Formula; Symmetry; measured; Method; Highest polar longitudinal frequency [cm-1]
Th2S3-type Ti2O3; Pnma; -; r2SCAN+U and HSE06; 694
BaZnS₂; Pnma, #62; -; r2SCAN and r2SCAN+rVV10; 370
Cs₂MnF₆; Fm3̄m, #225; -; r2SCAN+U and HSE06; 660
HfVSi₂O₇; C2, #5; -; r2SCAN+U and HSE06; 1252
RbKS; Pnma, #62; -; r2SCAN and r2SCAN+rVV10; 248
Ag(O2)F; Cmcm; -; r2SCAN+rVV10 and HSE06; 1418
Ba₃Sc₂TeO₉; P6₃mc, #186; -; r²SCAN; 804
Ca₅Ta₄O₁₅; P3̄c1, #165; -; r²SCAN; 881
Cu(C4H4N2)(SCN); P21; -; r2SCAN and r2SCAN+rVV10; 3210
TlSbF₄; P2₁/c, #14; -; r²SCAN; 556
CdBeSe₂; Pmc2₁, #26; -; r²SCAN; 537
Na2CdCl4; Pbam; -; r²SCAN; 257
Ba2SrAs2; P21/c; -; r2SCAN and r2SCAN+rVV10; 203
beta-CuI; P6₃mc, #186; CuI (zinc blende, F-43m): zone-centre LO phonon = 147 cm⁻¹ (190 K, Raman); r2SCAN and r2SCAN+rVV10; 156
MgCd₄S₅; I4̄, #82; -; r2SCAN and r2SCAN+rVV10; 369
PbZnF₆; R3̄, #148; -; r²SCAN; 561
CsGdTe₄; P4/nbm, #125; -; r2SCAN+rVV10 and PBEsol; 168
RhSbSe₄; C2/m, #12; -; r2SCAN and r2SCAN+rVV10; 262
TeS; P2₁2₁2₁, #19; -; r2SCAN and r2SCAN+rVV10; 345
CaLaCrMoO₆; Pc, #7; -; r2SCAN+U and HSE06; 758
Ge₅Si₁₁; P1, #1; -; r²SCAN; 499
CuIn5S8; F-43m; -; r²SCAN; 327
ZnIn₂Se₄; P4̄2m, #111; -; r2SCAN and r2SCAN+rVV10; 241
chalcopyrite BeSnAs₂; -; -; r²SCAN; 526